DFT results

## Al impurity at the Sigma 3 (111) symmetric tilt boundary about [1-10] in bcc W, ground-state interstitial site, Γ = 1/0.70 atoms/nm²
DFT-r2SCAN results
remark: this method missed its lab check
impurity segregation energy with respect to the substitutional position in bulk W (negative = attractive): -0.32 eV